DFT results

## amorphous InGaZnO4 of low density (5.53 g/cm³), In atom (bonded to 5 O; to 6 O without the defect; 3.33 Å from the defect) at an O vacancy holding one H (charge +1; as H on metal; the missing O was bonded to 2 In and 1 Zn; nearest metals In at 1.9 Å, In at 2.0 Å, In at 3.2 Å, Zn at 3.4 Å and In at 3.4 Å)
LAK on r2SCAN geometries results
remark: such values missed their lab check, which had only other elements; a learned potential made the glass; includes a lasting rearrangement of the glass
quadrupole coupling C_Q of ¹¹⁵In: -106 MHz

## amorphous In-Ga-Zn oxide (In:Ga:Zn = 2:1:1), In atom (bonded to 4 O at 2.06 to 2.24 Å), defect-free, quenched sample 2
HSE06 on r2SCAN geometries results
remark: such values missed their lab check, which had only other elements; a learned potential made the glass
quadrupole coupling C_Q of ¹¹⁵In: 329 MHz

## amorphous oxide with a metal composition of In:Ga:Zn = 10:1:1, In atom (bonded to 6 O; 3.66 Å from the defect) at interstitial H (charge -1; as a hydroxyl; nearest metals In at 2.5 Å, In at 2.6 Å, In at 2.8 Å, In at 2.8 Å and Zn at 3.4 Å)
LAK on r2SCAN geometries results
remark: such values missed their lab check, which had only other elements; a learned potential made the glass; it may ionize in a larger cell; metals trap two of the electrons, and in HSE06 such forms are almost never as stable as charge +1; the sign means little, as η is near 1
quadrupole coupling C_Q of ¹¹⁵In: -200 MHz

## amorphous In-Ga-Zn oxide (In:Ga:Zn = 5:1:6), In atom (bonded to 5 O; 3.07 Å from the defect) at interstitial H (charge -1; as a hydroxyl; nearest metals Zn at 2.4 Å, In at 2.6 Å, In at 2.8 Å, In at 2.9 Å and In at 3.1 Å)
HSE06 on r2SCAN geometries results
remark: such values missed their lab check, which had only other elements; a learned potential made the glass; metals trap two of the electrons, and in HSE06 such forms are almost never as stable as charge +1; includes a lasting rearrangement of the glass; the sign means little, as η is near 1
quadrupole coupling C_Q of ¹¹⁵In: -230 MHz

## amorphous oxide with a metal composition of In:Ga:Zn = 3:1:2, In atom (bonded to 5 O; 3.98 Å from the defect) at interstitial H (charge -1; as a hydroxyl; nearest metals In at 2.4 Å, In at 2.5 Å, Ga at 2.6 Å, Zn at 2.7 Å and Zn at 2.8 Å)
DFT (r2SCAN) results
remark: such values missed their lab check, which had only other elements; a learned potential made the glass; metals trap two of the electrons, and in HSE06 such forms are almost never as stable as charge +1; the sign means little, as η is near 1
quadrupole coupling C_Q of ¹¹⁵In: 148 MHz
field-gradient asymmetry η: 0.97

## amorphous In-Ga-Zn oxide (In:Ga:Zn = 4:1:1), In atom (bonded to 6 O at 2.12 to 2.24 Å), defect-free, quenched sample 2
r2SCAN with semicore states results
remark: such values missed their lab check, which had only other elements; a learned potential made the glass
quadrupole coupling C_Q of ¹¹⁵In: 160 MHz

## amorphous In-Zn mixed oxide with a molar In-to-Zn ratio of 1:1, In atom (bonded to 6 O; 3.96 Å from the defect) at an O vacancy holding one H (charge +1; as H on metal; the missing O was bonded to 1 In and 3 Zn; nearest metals Zn at 1.9 Å, In at 1.9 Å, Zn at 2.1 Å, Zn at 2.6 Å and Zn at 3.3 Å)
HSE06 on r2SCAN geometries results
remark: such values missed their lab check, which had only other elements; a learned potential made the glass
quadrupole coupling C_Q of ¹¹⁵In: -174 MHz

## amorphous In$_2$O$_3$, In atom (bonded to 6 O; 3.75 Å from the defect) at an O vacancy (charge 0; the missing O was bonded to 4 In; nearest metals In at 1.8 Å, In at 2.2 Å, In at 2.9 Å, In at 3.0 Å and In at 3.1 Å)
DFT (r2SCAN) results
remark: such values missed their lab check, which had only other elements; a learned potential made the glass; it may ionize in a larger cell; includes a lasting rearrangement of the glass
quadrupole coupling C_Q of ¹¹⁵In: -158 MHz
field-gradient asymmetry η: 0.61